{"formula": "4H hexagonal elemental silver(0001) surface", "case": "7.0 Å film", "xc": "PBE+D2", "remark": "doubtful: it includes the strain energy of another functional's geometry", "surface energy [J/m²]": 1.4, "measured": "Ag (Fm-3m): mean surface energy = 1.13 J/m² (solid-vapor)"}
{"formula": "Mg₂ZnO₃", "sg": "P6̄m2", "xc": "HSE06@PBE", "theoretical widest gap near the Fermi level [eV]": 3.680, "theoretical gap between filled and empty levels [eV]": 3.680}
{"formula": "ZnHfO₃", "sg": "R3c", "xc": "DFT (r2SCAN)", "mean electron mass [electron masses]": 0.41}
{"formula": "NaLiNb₂Br₁₂", "sg": "Pc", "case": "2D sheet, 1 layer", "xc": "PBE+D3(BJ)", "mean distance to the nearest neighbour [Å]": 2.552, "height between the outermost atoms [Å]": 9.792, "lattice constant a [Å]": 6.541, "lattice constant b [Å]": 7.088}
{"formula": "ZrTiSn₂Se₈", "sg": "P2/m", "case": "2D sheet, 2 layers", "xc": "DFT-PBE", "density of states within about 0.2 eV of the Fermi level [states/eV per atom]": 0.241}
{"formula": "Ti2Pt2GeSi", "sg": "R3m", "case": "neutral Ge vacancy, 24-atom cell", "xc": "DFT (r2SCAN)", "theoretical widest gap near the Fermi level [eV]": 0.247, "theoretical gap between filled and empty levels [eV]": 0.000}
{"formula": "Na₄B₂O₅", "sg": "C2/c", "xc": "DFT (r2SCAN)", "remark": "doubtful: it includes the strain energy of another functional's geometry", "energy of formation [eV per atom]": -2.2}
{"formula": "TaMoN(100) surface", "sg": "P4/nmm", "case": "4.6 Å film", "xc": "DFT-PBE", "density of states within about 0.2 eV of the Fermi level [states/eV per atom]": 0.696}
{"formula": "defect chalcopyrite cadmium gallium sulfide", "case": "Al substitutional on Cd, 1 in 5", "xc": "DFT-PBEsol", "lattice constant a [Å]": 5.486, "lattice constant c [Å]": 10.39, "mean distance from the doped site to its 4 nearest neighbours [Å]": 2.301, "change in volume per atom [%]": -0.080}
{"formula": "B20 rhenium monosilicide", "xc": "DFT-PBE", "density of states within about 0.4 eV of the Fermi level [states/eV per atom]": 0.603}
{"formula": "Al₄Ga₂PAs₂Sb₃", "sg": "Pm", "xc": "PET-OMat-S (machine-learned potential)", "bulk modulus [GPa]": 56}
{"formula": "Ge2Si", "sg": "Pmn21", "case": "(100) surface, 8.0 Å film, hydrogen-capped", "xc": "DFT-PBE", "electron affinity [eV]": 3.3}
{"formula": "TaNbW₂S₄Se₄", "sg": "P6̄m2", "xc": "PET-OMat-S (machine-learned potential)", "remark": "doubtful: it includes the strain energy of another functional's geometry", "energy of mixing from NbWS2Se2 and TaWS2Se2 in the P-6m2 structure [meV/atom]": 0.031}
{"formula": "rh-indium sesquioxide(101̄1) surface", "case": "9.2 Å film", "xc": "DFT-PBE", "surface energy [J/m²]": 1.3}
{"formula": "InGa₃Al₂P₆", "sg": "C2", "xc": "r2SCAN+D3(BJ)-ATM", "remark": "doubtful", "mean electron mass [electron masses]": 0.37}
{"formula": "Sr₂TiSnO₆", "sg": "P4/mmm", "xc": "LDA+U", "volume [Å³ per atom]": 12}